Computed values

compound; method; ΔE (zinc blende − this structure) [meV/atom]
rocksalt LiBr; DFT (r2SCAN); -4